Compound & Space group & experimental value & Method & Formation energy from the elements [eV per atom] \\
\hline
Sr3Cu2O6 & I4/mmm & - & r2SCAN & -1.98 \\
(NO2)8Au(PF6)7F6 & Cmmm & - & HSE06+D3 & -1.75 \\
ZnGeP2 & P-4m2 & ZnGeP2 (I-42d): formation enthalpy -96.7 kJ/mol, or -0.251 eV/atom & r2SCAN+rVV10 & -0.25 \\
ZnTiN2 & P3m1 & - & r2SCAN+rVV10 & -1.08 \\
Al2V4O9 & P321 & - & r2SCAN & -2.87 \\
AgCu2TaTe2Se2 & Cmm2 & - & r2SCAN & -0.44 \\
Lu2ScSiC & Cmcm & - & r2SCAN & -0.67 \\
BiCdSbO6 & P312 & - & r2SCAN+rVV10 & -1.30 \\